## W substitutional for Si at the C11b WSi2 (211) twin boundary, most stable site, one antisite atom per 0.85 nm²
r2SCAN results
closest W-Si contact of the antisite atom: 2.61 Å
nearest-neighbour W-W distance of the antisite atom: 2.66 Å
Bader charge of the antisite W atom: 0.41 e
volume of the Voronoi cell centred on the W antisite atom: 15.4 Å3